First-principles data

- InTeI (P21/c), (100) surface: r2SCAN+rVV10 specific surface energy 0.11 J m-2
- MgSO4 (Pnma), (110) surface: r2SCAN meta-GGA specific surface energy 0.67 J m-2
- CoSn-type PtTl, (10-13)-oriented surface: r2SCAN meta-GGA specific surface energy 0.70 J m-2
- Rb2Ta3SnSb4 (R-3m, no. 166), (0001)-oriented surface: r2SCAN+rVV10 specific surface energy 0.18 J m-2